DFT results

Calculations on Zn₂SnGeP₄ in I-4, tetragonal with strained cells' levels (r²SCAN, without spin-orbit coupling) yield a hole deformation potential of 1.8 eV.
With strained cells' levels (r²SCAN, without spin-orbit coupling), we obtain for Sr₃ZnON₂ in P4/mmm, tetragonal a hole deformation potential of 2.4 eV.
With strained cells' levels (r²SCAN, without spin-orbit coupling), we obtain for ReTe₂ (rhenium ditelluride) in P-1, triclinic a hole deformation potential of 3.0 eV.
With strained cells' levels (r²SCAN, without spin-orbit coupling), we obtain for ZnGeAsP in I2₁2₁2₁, orthorhombic a hole deformation potential of 1.8 eV.
With strained cells' levels (r²SCAN, without spin-orbit coupling), we obtain for B3 aluminum arsenide a hole deformation potential of 2.3 eV.
With strained cells' levels (r²SCAN, without spin-orbit coupling), we obtain for MgIn2N2 in R-3m a hole deformation potential of 4.0 eV.
With strained cells' levels (r²SCAN, without spin-orbit coupling), we obtain for Cd₂SnGeP₄ in I-4, tetragonal a hole deformation potential of 1.2 eV.
Calculations on CdBeSe2 in Pna21 with strained cells' levels (r²SCAN, without spin-orbit coupling) yield a hole deformation potential of 1.7 eV.
Calculations on GeAsSe in Pnna, orthorhombic with strained cells' levels (r²SCAN, without spin-orbit coupling) yield a hole deformation potential of 0.9 eV.
With strained cells' levels (r²SCAN, without spin-orbit coupling), we obtain for GeSe₂ (germanium diselenide) in Fdd2, orthorhombic a hole deformation potential of 0.7 eV.
With strained cells' levels (r²SCAN, without spin-orbit coupling), we obtain for In₂TeSe₂ in I4₁md, tetragonal a hole deformation potential of 1.0 eV.
With strained cells' levels (r²SCAN, without spin-orbit coupling), we obtain for AgGaSnSe4 in I-4 a hole deformation potential of 1.6 eV.
With strained cells' levels (r²SCAN, without spin-orbit coupling), we obtain for stannite copper zinc silicon sulfide in I-42m, tetragonal a hole deformation potential of 1.3 eV.
Calculations on RbK₂Ag₃As₂ in R-3m, rhombohedral (temperature: 600, bands: hse06, carriers: holes, doping: 19) with strained cells' levels (r²SCAN, without spin-orbit coupling) yield a hole deformation potential of 1.5 eV.
Calculations on Mg3Hg2Se5 in I-4m2 with strained cells' levels (r²SCAN, without spin-orbit coupling) yield a hole deformation potential of 1.7 eV.
Calculations on WSeS (tungsten sulfoselenide) in P-3m1, trigonal with strained cells' levels (r²SCAN, without spin-orbit coupling) yield a hole deformation potential of 4.0 eV.